Simulation summary

C14H8N2O4 (Pc) was studied in r2SCAN+rVV10, where its avg. Bader vol. (C) equals 9.7 Å³, its avg. Bader vol. (H) equals 6.1 Å³, its avg. Bader vol. (O) equals 17.8 Å³ and its avg. Bader vol. (N) equals 9.1 Å³.